compound; space group; system; functional; remark; result
iridium (Ir); Fm-3m, No. 225; freestanding (100) thin film (t = 5.01 nm), thickness of 26 atomic planes; PBEsol on rescaled r²SCAN geometries; not checked against measurements; "excess energy over the bulk crystal (0 K) 0.116 eV/atom; excess energy per nominal surface area (0 K) 3.29 J/m²"
uncovered (111) face of copper; -; "C atom (bonded to H, O and 2 C; C-O 1.42 Å, C-C 1.52 Å) of intact adsorbed Ti(OiPr)4, surface coverage 0.67 nm⁻²"; r²SCAN on r²SCAN+rVV10 geometries; -; Bader charge of C (ground state) 0.53 e